r2SCAN+rVV10 run on tetragonal MgPdGa (1 0 0) surface (I4mm), 8.1-Å-thick slab finished: density of states N(E) averaged over approximately EF ± 0.2 eV = 0.329 states/eV per atom
HISS run on ScNiC2, (100) film, about 8 Å thick, with Fe for the outermost Ni finished: density of states N(E) averaged over approximately EF ± 0.2 eV = 0.269 states/eV per atom, spin polarization around the Fermi energy = -36.98 %, largest on-site spin moment = 2.854 μB